Simulation summary

## corundum-type Mn2O3 (R-3c)
LAK results
remark: doubtful: it includes the strain energy of another functional's geometry
formation enthalpy: -2.14 eV per atom
measured: Mn2O3 (phase not stated): formation enthalpy = -959 kJ/mol (298 K)

## vanadium carbide V3C4 (Immm)
WC results
remark: doubtful: it includes the strain energy of another functional's geometry
formation enthalpy: 0.31 eV per atom

## CuLi4PBrCl (Imm2)
HSE results
formation enthalpy: -1.08 eV per atom

## CsH2SI (Pmma)
r2SCAN+SOC results
formation enthalpy: -0.85 eV per atom

## SnPb3S2Se2 (Cmmm)
LDA results
formation enthalpy: -0.54 eV per atom

## MgBaAsBr (P4/nmm)
optB88-vdW results
formation enthalpy: -1.61 eV per atom

## Hg2CuBSe4 (I-4)
MACE-MPA-0 (machine-learned potential) results
formation enthalpy: -0.15 eV per atom

## Zn2Lu2AsSbO2 (P4mm)
LDA results
remark: doubtful: it includes the strain energy of another functional's geometry
formation enthalpy: -1.83 eV per atom